| Crystal | Symmetry | Theory | Remark | Photodiode f_3dB [GHz] | Saturation current density J_sat [A/cm²] |
|---|---|---|---|---|---|
| GaLa2N3 | C2/c | a photodiode's simulation (drift-diffusion, with HSE06's gap and carriers and r2SCAN's spectrum) | for evenly absorbed light, since the calculation absorbs none | 12.49 | 19682.0 |